Computed values

orthorhombic Ga4Sr3 (Immm) by r²SCAN => volume per atom 29 Å^3/atom
tetragonal Cl2Na2Nb2O5 (I4/mmm) by r²SCAN => density-of-states mass of conduction electrons 1.2 m0, effective density of states at the conduction band edge at 300 K 3.5e+19 per cm³, energy separation between the two lowest conduction bands 0.03 eV, hole mass 1.7 m0, hole density-of-states effective mass 3.9 m0, effective density of states in the valence band at 300 K 2e+20 per cm³
Zr2PS (R3m) by r²SCAN => volume per atom 18 Å^3/atom
Ca3As2 (P-3m1) by r2SCAN + spin-orbit coupling => r2SCAN gap with SOC 1.49 eV
monoclinic Cu2Pd2Pt5 (C2/m) by r²SCAN => ε2^inter(0.5 eV) 182, ε2^inter(0.75 eV) 101, ε2^inter(1 eV) 63, ε2^inter(1.25 eV) 42, ε2^inter(1.5 eV) 33, ε2^inter(2 eV) 21
orthorhombic InLaO4Sr (Pca2_1) by r²SCAN => K/G 2.58, longitudinal acoustic velocity 5.42 km s⁻¹, vt 2.74 km s⁻¹, Debye sound velocity vD 3.07 km s⁻¹, Debye temperature (ΘD) 365 K, κph,min 0.97 W m⁻¹ K⁻¹
orthorhombic CeK3P2 (Ibam) by r2SCAN+rVV10 shifted to the HSE06 gap => static index of refraction (electronic only) 2.23, electronic dielectric constant 4.96, real refractive index (589 nm) 2.47, static electronic birefringence 0.210, birefringence at 589 nm 0.371, direct absorption onset at α = 1 μm⁻¹ 2.00 eV
tetragonal Ca8Co3O28Si8Zn (P-4) by r2SCAN+U => opposite-spin valence band edge below the VBM 0.04 eV, E_CBM(opposite spin) − E_CBM 0.02 eV
Rb2UTaO6 (Fm-3m) by r2SCAN+U shifted to the HSE06 gap => static index of refraction (electronic only) 2.08, electronic dielectric constant 4.31, real refractive index (589 nm) 2.13, Abbe value 26, direct absorption onset at α = 1 μm⁻¹ 4.73 eV, computed optical absorption onset relative to Eg 0.92 eV
cubic Ag3AsSe4 (P-43m) by r2SCAN+rVV10 => real relative permittivity (n² − k²) at 633 nm 7.3, imaginary dielectric function ε2(633 nm) 4.1
TlCaTiBr6 (C2/c) by HSE => computed smallest direct gap 2.49 eV, computed Eg^SOC 2.47 eV
monoclinic H5KO8P2 (P2_1/c) by r²SCAN => zz component of the K electric-field-gradient tensor in its principal axis system -1.87 ×10²¹ V/m², EFG asymmetry parameter η at the K site 0.97, magnitude of e²qQ/h at the K site 2.72 MHz, highest ν_NQR(K) 1.56 MHz
Cs2PbBr2F2 (I4/mmm) by HSE => computed smallest direct gap 4.21 eV, computed Eg^SOC 3.34 eV, computed lowest direct bandgap including spin-orbit interaction 3.34 eV
orthorhombic BaF4OV (Fdd2) by r2SCAN+U shifted to the HSE06 gap => a-axis refractive index at 589 nm 1.73, refractive index along the b axis at 589 nm 1.65, refractive index along the c axis at 589 nm 1.62
tetragonal Sc2SnZn2 (P4/mbm) by r²SCAN => ε2^inter(0.5 eV) 21, ε2^inter(0.75 eV) 27, ε2^inter(1 eV) 36, ε2^inter(1.25 eV) 32, ε2^inter(1.5 eV) 23, ε2^inter(2 eV) 22
tetragonal GdKTe4 (P4/nbm) by r2SCAN+rVV10 => magnitude of e²qQ/h at the Gd site 101 MHz, highest ν_NQR(Gd) 50.6 MHz, zz component of the Te electric-field-gradient tensor in its principal axis system 71.8 ×10²¹ V/m², EFG asymmetry parameter η at the Te site 0.20
Ag2CuHF6 (Pmn21) by r2SCAN+U => number of 4d electrons per silver atom in filled states 9.6, normalized first moment of the occupied Ag 4d projected density of states about the VBM -1.78 eV, number of 3d electrons per copper atom in filled states 9.1, normalized first moment of the occupied Cu 3d projected density of states about the VBM -3.75 eV, number of 1s electrons per hydrogen atom in filled states 0.3, normalized first moment of the occupied H 1s projected density of states about the VBM -7.92 eV
monoclinic In3Pt2SnSr2 (Cm) by r²SCAN => ħω_p 4.07 eV, rms band velocity at the Fermi level 6.46 ×10⁵ m/s, ρλ 20.4 ×10⁻¹⁶ Ω m², ωp,min 3.62 eV, max. plasma freq. 4.64 eV, resistivity scaling figure of merit ρλ for the best axis 15.9 ×10⁻¹⁶ Ω m²
monoclinic F4LiNp (C2/c) by r²SCAN => density-of-states mass of conduction electrons 35 m0, effective density of states at the conduction band edge at 300 K 5.1e+21 per cm³, energy difference from the first conduction band to the next with the same spin 0.04 eV, splitting between the top valence band and the next same-spin band 0.00 eV
Y2InCl7 (Pnma) by r2SCAN+rVV10 => heat of formation -2.4 eV/atom
hexagonal Au3LiSn4 (P6_3mc) by r²SCAN (remark: metallic, and in good metals electrons carry most of the heat) => K/G 3.15, longitudinal acoustic velocity 3.25 km s⁻¹, vt 1.54 km s⁻¹, Debye sound velocity vD 1.73 km s⁻¹, Debye temperature (ΘD) 181 K, κph,min 0.44 W m⁻¹ K⁻¹
triclinic C9H7CrNO3 (P-1) by r2SCAN+rVV10 => N–H nearest-neighbor distance 1.01 Å, H–C nearest-neighbor distance 1.08 Å, C–O nearest-neighbor distance 1.16 Å, N–C nearest-neighbor distance 1.35 Å, Cr–C nearest-neighbor distance 1.79 Å
HgPtCl6 (C2/c) by r2SCAN+rVV10 => E_above_hull 50 meV per atom, cohesive energy 2.56 eV/atom, mass density 5.27 g/cm3, spin-orbit-corrected formation energy per atom -0.716 eV/atom
monoclinic La4PtRu (C2/c) by r²SCAN => zz component of the Ru electric-field-gradient tensor in its principal axis system -19.6 ×10²¹ V/m², EFG asymmetry parameter η at the Ru site 0.55, magnitude of e²qQ/h at the Ru site 218 MHz, highest ν_NQR(Ru) 62.2 MHz
δ′-NNb (P6_3/mmc) by r²SCAN => average Nb Bader charge 1.66 e, average N Bader charge -1.66 e
triclinic MgO10Te2V2 (P-1) by r²SCAN => V–O nearest-neighbor distance 1.64 Å, Te–O nearest-neighbor distance 1.90 Å, Mg–O nearest-neighbor distance 2.06 Å
K5AgO2Te (P4/mmm) by HSE => computed smallest direct gap 2.83 eV, computed Eg^SOC 2.49 eV, computed lowest direct bandgap including spin-orbit interaction 2.66 eV
TlCu2TeCl8 (P-1) by r2SCAN+rVV10 => density-of-states mass of conduction electrons 2.5 m0, effective density of states at the conduction band edge at 300 K 9.9e+19 per cm³, energy difference from the first conduction band to the next with the same spin 1.74 eV, opposite-spin CB edge relative to the overall CB minimum 1.79 eV, hole mass 1.5 m0, hole density-of-states effective mass 3.3 m0
orthorhombic AuS5Sc7 (Cmcm) by r²SCAN => number of 5d electrons per gold atom in filled states 9.5, centre of gravity of the occupied Au 5d states with respect to the Fermi energy -5.14 eV, number of 3d electrons per scandium atom in filled states 2.0, centre of gravity of the occupied Sc 3d states with respect to the Fermi energy -2.98 eV, number of 3p electrons per sulfur atom in filled states 4.8, centre of gravity of the occupied S 3p states with respect to the Fermi energy -5.61 eV
tetragonal MgSe3Y2 (I4/mmm) by r²SCAN => Mg–Se nearest-neighbor distance 2.70 Å, Y–Se nearest-neighbor distance 2.84 Å
trigonal RhRu (P-3m1) by r²SCAN => volume per atom 14 Å^3/atom
Co3CrO8 (C2/m) by r2SCAN+U+rVV10 => shear modulus G 40.1 GPa, Young's modulus 103 GPa, Poisson ratio (ν) 0.28, mass density 4.90 g/cm3, inverse volume compressibility 47.7 GPa, universal anisotropic index 11